C54-TiSi2 was studied in LDA, where its density of states within about 0.2 eV of the Fermi level equals 0.364 states/eV per atom.